DFT results

CoNiCu [P3m1]
functional: GGA-PBEsol
DOS within ~0.2 eV of E_F: 1.047 states/eV per atom
mean Fermi velocity ⟨v_F⟩: 3.052 10⁵ m/s
electron spin polarization in an energy window around E_F: -67.20 %
Voigt–Reuss–Hill shear modulus: 92.92 GPa
E_Hill: 242.7 GPa
elastic stiffness constant C11: 372.4 GPa

Cd-Ir-Ni-Pb compound CdIrNiPb [F-43m]
functional: r2SCAN meta-GGA
DOS within ~0.2 eV of E_F: 0.754 states/eV per atom
mean Fermi velocity ⟨v_F⟩: 4.434 10⁵ m/s

ordered CdSe0.25Te0.75 [Cmmm], lattice parameters set to Ca4SeTe3 values
functional: r2SCAN+SOC
DOS within ~0.2 eV of E_F: 0.406 states/eV per atom

molybdenum arsenide MoAs [P-6m2], -1% axial strain in the [0001] direction
functional: rMS-RPBEl
DOS within ~0.2 eV of E_F: 0.435 states/eV per atom
mean Fermi velocity ⟨v_F⟩: 5.621 10⁵ m/s
unscreened plasma energy averaged over polarisation directions: 5.000 eV
ħω_p,ab: 4.762 eV
c-axis Drude plasma frequency: 5.443 eV
⟨ρλ⟩ (orientational average): 12.59 10⁻¹⁶ Ω m²

scandium silicide ScSi2 [Cmcm]
functional: SG4
DOS within ~0.2 eV of E_F: 0.358 states/eV per atom

L21 Co2MnSb, at 3 GPa
functional: SCAN+rVV10
DOS within ~0.2 eV of E_F: 0.191 states/eV per atom
mean Fermi velocity ⟨v_F⟩: 8.341 10⁵ m/s
electron spin polarization in an energy window around E_F: 99.93 %
maximum spin magnetic moment on a single atom: 3.599 μB

Zr-Ru-Fe-Pb compound ZrRuFePb [F-43m]
functional: r2SCAN+rVV10
DOS within ~0.2 eV of E_F: 0.195 states/eV per atom
mean Fermi velocity ⟨v_F⟩: 1.686 10⁵ m/s

Nb-Ru-Al compound Nb2Ru3Al [Cmmm]
functional: OFR2
DOS within ~0.2 eV of E_F: 0.600 states/eV per atom